Within N12-SX, the (100) surface of NaBeP in P4/nmm (9.4 Å film) is found to have an ionization energy of 3.88 eV.